Simulation summary

At the RPBE level, silicon dangling bond with two Si neighbors and one O neighbor, near the interface between Si(001) and SiO2 (1.2 Å into the Si from interface 1, total charge 0, reaction: Si• + H2S → Si-SH + H) (remark: one path at one site in one model; the bonds that change differ from those named; the released atom ends up bonded, not free; not checked against measurements) shows an energy of the transition state relative to the neutral dangling bond alone and H2S in the gas of 1.04 eV and an energy of the final state relative to the neutral dangling bond alone and H2S in the gas of 0.36 eV.